Simulation summary

optB88-vdW gives silicon incorporated on the carbon sublattice (next to 3 Ta and 3 V) in HfTaVC2 (#160) (1 in 14) a near-Fermi-level density of states (DOS, window half-width ≈ 0.4 eV) of 0.495 states/eV per atom. r2SCAN meta-GGA predicts that Pd15AuIn4 (P4/mmm) has a near-Fermi-level density of states (DOS, window half-width ≈ 0.4 eV) of 0.761 states/eV per atom. HISS gives a neutral Pd-on-Si antisite (next to 3 Hf and 6 Pd) in HfPdSi (P31m) (27-atom cell) (remark: doubtful: the average over energy may be far from the value at the Fermi level itself, and can even change the other way) a near-Fermi-level density of states (DOS, window half-width ≈ 0.4 eV) of 0.266 states/eV per atom. r²SCAN+D3(BJ)-ATM gives Ta2AgF12 (P-1) a near-Fermi-level density of states (DOS, window half-width ≈ 0.4 eV) of 0.195 states/eV per atom.